Simulation summary

HSE06 at r2SCAN's lattice predicts that B_{Ga} in wurtzite gallium(III) nitride (P63mc, hexagonal) (C3v-symmetric defect, net charge +1) has a mean B–N distance (defect B to 3 N neighbours) of 1.531 Å.